First-principles data

| crystal | space group | functional | lowest optical phonon frequency at Γ (imaginary shown as negative) [cm⁻¹] | phonon-limited in-plane resistivity ρ_ab at room temperature [uOhm cm] | 300 K lattice-scattering resistivity along c [uOhm cm] | electron-phonon coupling parameter | mean free path l_e of conduction electrons at room temperature [nm] |
|---|---|---|---|---|---|---|---|
| Ca2CdAl7 | P4mm, tetragonal | GGA-PBEsol | 56.25 | 15.89 | 96.08 | 0.346 | 10.32 |